Computed values

Crystal; Case; Method; Remark; Migration volume (positive if pressure raises the barrier) [Å³]; Strain derivative of the migration barrier for biaxial strain in the (111) plane (tensile positive), minimum over orientations [meV/%]; Rate of change of the diffusion barrier with equibiaxial tensile strain in the (111) plane, highest value over orientations [meV/%]; (∂E_m/∂ε)_min over orientations, uniaxial stress along [100], tension positive [meV/%]; max. dE_m/dε over orientations (uniaxial stress ∥ [100], tensile ε > 0) [meV/%]
Rh; vanadium–vacancy pair moving on the Rh sublattice, path: the lowest for long-range travel; RPBE; "a rival form or path lies close; the same calculation in PBEsol missed its lab check"; 3.0; -92; -33; -91; 19